{"formula": "deposition of ruthenium on Ru(0001) by thermal ALD cycles of Ru(CH2CHCH2)2(1,5-C8H12)/O3", "case": "doses: 10 Pa for 2 s then 100 Pa for 10 s, with 5 s purges, cod: 1,5-cyclooctadiene", "xc": "a mean-field microkinetic model on r2SCAN+rVV10//rev-vdW-DF2 (worse than guessing on published processes)", "remark": "this model missed its lab check; the model has no sink for the precursor's carbon, so any that stays limits growth; no growth of Ru, with solid C favoured; that may be false, as this functional puts deposition too far uphill", "net GPC (Ru, 300 °C) [atoms/nm²]": 0.00}